Simulation summary

Q: What does PBEsol give for the (001) surface of K2MnF4 (I4/mmm) (13.1 Å film)?
A: The surface energy σ is 0.23 J/m².